First-principles data

Compound, System, Functional, Remark, Result
GaN(0001) with F:Ga(top) = 3:4, "ligand transfer F* + SiHCl(CH3)2 → Cl* + SiHF(CH3)2, which hands Cl to a top Ga atom (originally bonded to 3 N and 3 F), surface area of 1.40 nm² per cell", ωB97M-V//r²SCAN+rVV10, not checked against measurements; other bonds change too; the polar slab has an unscreened field, reaction energy (from the separated reactants to the separated products) -0.65 eV; desorption energy of the gaseous product 1.29 eV
NH2(ads) → NH(ads) + H(ads) on the Rh(100) surface, -, rev-vdW-DF2, not checked against measurements, reaction energy (each species adsorbed separately) -0.17 eV
"loss of one N atom from adsorbed N2O to the Mo(110) surface, leaving NO* and N*, at a CO precoverage of 10.7 per nm²", in-plane cell area 1.12 nm², optB88-vdW//rev-vdW-DF2, not checked against measurements; an adsorbed state may be short-lived, reaction energy (each species adsorbed separately) -1.43 eV
"H-covered Si(001)-(2×1) with rebonded SB step edges, apart from the reacting sites", "reaction BCl3(g) → BCl2* + Cl* (dissociative adsorption) at the two atoms of the upper terrace's last dimer (bare Si and bare Si), A = 4.73 nm² per surface cell", HSE06-D3(BJ)//r²SCAN+rVV10 with a ωB97M-V cluster correction, not checked against measurements; a bare dimer is flat rather than buckled in some state, reaction energy (from the separated reactants to the product) -2.48 eV
diamond(100)-(2×1) surface whose dimer atoms each carry one H, "etch step F2(g) → 2 F (near the surface, with no covalent bond to it), with none of the surface's bonds parted, where those two aren't free atoms, but lie 1.9 Å apart as the molecule's anion (the first reaction of F2 near the C-C dimer bond of (*C)2(*CH)CH), surface area of 1.01 nm² per cell", rev-vdW-DF2//r²SCAN+rVV10, "not checked against measurements; the gas has taken charge in one state, which semilocal DFT tends to put too low", reaction energy (from the separated reactants to the product) -0.44 eV
AlH(N(CH3)2)* → Al(N(CH3)2)* + H* on Al-terminated NiAl(100), -, rev-vdW-DF2, this method puts whole depositions too far uphill, reaction energy (each species adsorbed separately) -0.10 eV
α-cristobalite SiO2(101) at a single-silanol coverage of 4.9 groups/nm², "etch step (*O)2TiF2 + HF(g) + H2O(g) → (*O)TiF3 + *OH + H2O(g) (HF breaking the Ti-O back bond, with H2O as the proton's relay; once the site has reacted with 1 HF; Ti in place of the reacting Si atom; the site also has a dative bond to *OH), simulation cell of 1.63 nm²", r²SCAN+rVV10, not checked against measurements; the path runs on past a lower adduct, "reaction energy (from the separated reactants to the separated products) -0.49 eV; reaction energy (from the separated reactants to the adsorbed products, before desorption) -0.98 eV; desorption energy of the gaseous product 0.49 eV"
the reaction CH3C(CH2)CH3* → CH3C(CH2)CH2* + H* on Al-terminated Ni2Al3(10-11), -, RPBE//rev-vdW-DF2, not checked against measurements, reaction energy (each species adsorbed separately) -0.05 eV
the reaction BOC(CH3)(CHC(CH3)(O))* → acac* + B* on Ir(100), acac: acetylacetonate, r²SCAN+rVV10//rev-vdW-DF2, not checked against measurements, reaction energy (each species adsorbed separately) 0.05 eV
"Si0.5Ge0.5(100) terminated by Si(OH)–Ge(H) dimers, on alternate sides of the row", "etch step (*GeH)(*Si)2Si(OH) + HBr(g) → (*GeH)(*Si)SiBr(OH) + *SiH (HBr breaking the Si-Si back bond), site Si initially bonded to O (1.66 Å), Si (2.35 Å), Si (2.37 Å) and Ge (2.47 Å), 1.22 nm² cell", rev-vdW-DF2//r²SCAN+rVV10, not checked against measurements; one random arrangement of the alloy; other bonds change too, reaction energy (from the separated reactants to the product) -0.51 eV
the reaction SiI3N(C(CH3)(NCH(CH3)2))(CH(CH3)2)* → SiI2N(C(CH3)(NCH(CH3)2))(CH(CH3)2)* + I* on Co/Si-terminated CoSi2(110), -, rev-vdW-DF2, "not checked against measurements; a lower, chelated state may have been missed", reaction energy (each species adsorbed separately) -2.02 eV
amorphous sp²-bonded BN, "reaction B-N + HCl → B-Cl + H-N of one molecule with one B-N bond, at one 1.45 Å bond picked for a low transition state, with the attacked B bonded to 3 N, and the leaving N to 3 B at angles of 112° and 115° to the bond", PBE0-D3(BJ) on r²SCAN+rVV10 geometries, the same calculation in r2SCAN+rVV10 missed its lab check on reaction energies; the glass is a bond-switching model; the molecule falls apart with next to no barrier; the attacked bond doesn't fully break, "reaction energy (from the free gas and the empty glass, negative if favourable) -1.01 eV"